{"compound": "CoRu3", "space_group": "P63/mmc", "system": "(10-11) surface", "method": "DFT (r2SCAN)", "workfunction [eV]": 4.71}
{"compound": "Nb5 Ta4 Ti2(03-1)", "space_group": "P-1", "method": "DFT (r2SCAN)", "workfunction [eV]": 4.65}
{"compound": "Nb2 Ni7(100)", "space_group": "C2/m", "system": "no spin", "method": "DFT (r2SCAN)", "workfunction [eV]": 4.39}
{"compound": "Fe1 Ir3 Sm2(10-11)", "space_group": "R-3m", "method": "DFT (r2SCAN)", "workfunction [eV]": 3.08}
{"compound": "C1 Ti6(10-10)", "space_group": "P-31m", "method": "DFT (r2SCAN)", "workfunction [eV]": 3.33}
{"compound": "La2YO3", "space_group": "C2/m", "system": "(10-1) surface", "method": "r²SCAN+rVV10", "workfunction [eV]": 2.82}
{"compound": "Nb5Sn", "space_group": "Cmmm", "system": "(110) surface", "method": "DFT (r2SCAN)", "workfunction [eV]": 4.44}
{"compound": "Mg1 Pr2 Si2(211)", "space_group": "P4/mbm", "method": "DFT (r2SCAN)", "workfunction [eV]": 3.33}
{"compound": "SrAcIn", "space_group": "P63/mmc", "system": "(10-12) surface", "method": "DFT (r2SCAN)", "workfunction [eV]": 2.93}
{"compound": "Mo2 Nb1 O8(001)", "space_group": "C2/m", "method": "r²SCAN+rVV10", "workfunction [eV]": 5.78}
{"compound": "LaZnPb", "space_group": "P63/mmc", "system": "(10-12) surface", "method": "DFT (r2SCAN)", "workfunction [eV]": 3.51}
{"compound": "Cu1 Sn1 Zr1(112)", "space_group": "Pnma", "method": "r²SCAN+rVV10", "workfunction [eV]": 4.33}